Simulation summary

[ωB97X-D3(BJ)] gaseous SF5Br⁺, doublet, cation of: bromopentafluorosulfur: largest F-S-F angle = 169 degrees
[ωB97X-D3(BJ)] gaseous SF4Cl, name: chlorotetrafluorosulfur: largest F-S-F angle = 177 degrees